compound & symmetry & system & theory & mean density of states in a window of roughly ±0.2 eV centred on E$_F$ [states/eV per atom] & average Fermi velocity [10⁵ m/s] \\
\hline
RhCoAl$_2$ & P4/mmm & -1.5% uniaxial strain parallel to [100] & LDA & 0.384 & 3.662 \\